harmonic transition-state theory on RPBE//rev-vdW-DF2 run on reaction Ir(MeCp)(cod)* → Ir(cyclo[C(CH2)CHCHCHCH])(cod)* + H* on Ir(111) precovered with 0.6 (MeCp) per nm², 1.61 nm² cell, cod: 1,5-cyclooctadiene (remark: may be too fast, as any rise to the separated fragments isn't counted; the reactant is unbound in this method, so this means little) finished: decadic logarithm of the forward rate coefficient in s⁻¹ at 200 °C = 4.3, decadic logarithm of the forward rate coefficient in s⁻¹ at 300 °C = 5.8, decadic logarithm of the forward rate coefficient in s⁻¹ at 400 °C = 6.8
TASK run on an O vacancy with added H near the interface of amorphous Al2O3 on amorphous InGaZnO4, 1.2 Å into the amorphous Al2O3 from interface 1 (remark: one site in one model; shallow levels aren't counted; the passivant doesn't stay bonded at the defect; includes a wider rearrangement of the stack) finished: stable charge state at the a-InGaZnO4 VBM = 3 e, equilibrium charge state at E_F = E_C in a-InGaZnO4 = 1 e